Simulation summary

* RhIrB<sub>2</sub> (space group Pmma): r²SCAN magnetic moment 0.00 μ_B/atom